DFT results

## antiperovskite Ca3SnO (space group Pm-3m)
revTPSS results
remark: doubtful: it includes the strain energy of another functional's geometry
formation energy: -1.69 eV per atom